Calculated properties

Calculations on a V_La× center in a sheet of LaH2Cl (72-atom simulation cell) with WC (remark: doubtful: the cell's symmetry or starting geometry may have kept it from a lower structure) yield an electron work function of 5.11 eV.
With PBEsol, we obtain for a Fe_Cu center in tetragonal CuIn5 [I4/mcm, No. 140] (1/4 substitution) (remark: doubtful) a density of states within about 0.4 eV of the Fermi energy of 0.387 states/eV per atom.
Calculations on a N_i× center in CsCl-type CaPd [Pm-3m, No. 221] (supercell of 32 atoms, under calcium-rich conditions) with PBEsol yield a formation energy of -0.26 eV.
With WC, we obtain for orthorhombic MgNi5 [Cmmm, No. 65] (remark: doubtful: it includes the strain energy of another functional's geometry) an E_f of -0.02 eV/atom.
With HSE03, we obtain for the (001) surface of FePtNi [C2] (10.6 Å film) a calculated E_gap of 0.00 eV.
Calculations on a (11-20)-oriented slab of TiMoC (about 8 Å thick, with hafnium in place of the outermost titanium) with r²SCAN yield an electron work function of 3.29 eV.
Calculations on a (0 1 0) slab of monoclinic Pt2GeSi2 [P21/m, No. 11] (d_slab = 3.6 Å) with HSE06 (remark: doubtful: it includes the strain energy of another functional's geometry) yield a surface energy per unit area of 1.05 J m-2.
As measured, undoped As2S3 (amorphous) has an optical gap of 2.32 eV (Tauc plot). Calculations on Ge substituting for As (5-fold site) in As2S3 [Pnma] (6.25% Ge) with HSE06+D3(BJ) (remark: doubtful: the cells may differ in a second way, such as a distortion that only some of them made, so their differences needn't come from the stated change) yield a calculated largest gap near E_F of 0.637 eV and a calculated energy gap between occupied and unoccupied states of 0.637 eV.
Calculations on a (100)-oriented slab of CoPt2Ni4 (roughly 8 angstroms thick, using the ordered phase's crystallographic axes, outermost platinum atoms replaced by gold) with r²SCAN (remark: doubtful: the cell isn't fully relaxed) yield a net magnetization of 0.79 μ_B/atom.
Calculations on a (11-20) slab of trigonal TlMnSbI6 [P312, No. 149] (d_slab = 3.8 Å) with HSE06 yield a net magnetization of 0.56 μ_B/atom.
Calculations on a Sb_Ge center in rhombohedral PtNi3GeSi3 [R3, No. 146] (1/4 substitution) with r2SCAN+SOC (remark: doubtful: it includes the strain energy of another functional's geometry) yield a substitution energy E_sub of -0.39 eV.
With BEEF-vdW, we obtain for a (1 1 0) slab of tetragonal Mg5Rh4In [P4/mmm, No. 123] (d_slab = 8.8 Å) (remark: doubtful: it includes the strain energy of another functional's geometry) a surface energy per unit area of 1.31 J m-2.
Calculations on PdAu8 [I4/mmm] with PET-MAD-S 1.6 (machine-learned potential) yield a softest optical mode frequency at q = 0 (negative if unstable) of 66.13 cm^-1.
Calculations on a (0 0 1) slab of monoclinic TiSnS4 [P21/c, No. 14] (d_slab = 6.1 Å) with PBEsol+DMFT yield a largest long-lived d-shell local moment in the paramagnetic state of 0.019 Bohr magnetons and a maximum short-time (τ = 0) d-shell moment of 1.467 Bohr magnetons.
Calculations on rhombohedral Mg3Rh3In [R-3m, No. 166] with MACE-MPA-0 (machine-learned potential) yield a stiffness matrix element C44 of 48.46 GPa and a polycrystalline Poisson's ratio ν (Hill average) of 0.263.
With HSE06, we obtain for a neutral Ba vacancy in Ba2InGa7 [P-4m2] (30-atom cell, from the pure elements) (remark: doubtful: it includes the strain energy of another functional's geometry) a formation energy of 3.16 eV.
With r²SCAN, we obtain for an Ag_Ni center (next to 3 Al, 1 Cu, 3 Ni and 4 Ti) in trigonal Ti2Ni3CuAl2 [P3m1, No. 156] (1/12 substitution) a lattice constant a of 4.047 Å, a unit cell dimension c of 7.618 Å, an average nearest-neighbor distance at the 11-coordinate dopant site of 2.649 Å and a per-atom volume change ΔV/V_0 of 1.920 %.
Calculations on a (0 0 1) slab of tetragonal SrPd4Si2 [P42/mnm, No. 136] (d_slab = 3.8 Å) with HSE06 (remark: doubtful: it includes the strain energy of another functional's geometry) yield a surface energy per unit area of 1.26 J m-2.
With HSE06, we obtain for triclinic ordered NiBr0.5Cl1.5 [P1, No. 1] (remark: doubtful: it includes the strain energy of another functional's geometry) a ΔE_mix vs. P21/c NiCl2 and P21/c NiBr2 of 2.066 meV per atom.
Calculations on a Sn_Fe× center in rhombohedral MnFe2Sn [R-3m, No. 166] (32-atom simulation cell) with PBEsol (remark: doubtful) yield a density of states within about 0.4 eV of the Fermi energy of 0.859 states/eV per atom, a spin polarization near the Fermi level of -1.08 %, a total magnetic moment per cell of 1.939 Bohr magnetons and a highest spin magnetic moment among all atomic sites of 2.788 Bohr magnetons.
With HSE06, we obtain for monoclinic ScIn3Al4N8 [C2, No. 5] a lattice constant a of 6.632 Å, a unit cell dimension b of 9.132 Å and a unit cell dimension c of 6.632 Å.
Calculations on a P_i× center in tetragonal BaMnPF [P4/nmm, No. 129] (32-atom simulation cell) with PBEsol (remark: doubtful) yield a total magnetic moment per cell of 10.45 Bohr magnetons.
Calculations on a V_Ba× center (4-fold site) in triclinic Ba5Mg4In4 [P-1, No. 2] (26-atom simulation cell, with respect to the elemental phases) with vdW-DF-cx (remark: doubtful: it includes the strain energy of another functional's geometry) yield a formation energy of 1.78 eV.
With PBEsol, we obtain for tetragonal LaNi4Si2 [I4/mcm, No. 140] a stiffness matrix element C33 of 251.1 GPa, a stiffness matrix element C44 of 35.95 GPa, a polycrystalline Poisson's ratio ν (Hill average) of 0.382, a polycrystalline P-wave velocity of 5.438 km/s, a transverse acoustic velocity v_T in polycrystalline form of 2.375 km/s and a Debye temperature Θ_D from the average sound velocity of 333.6 K.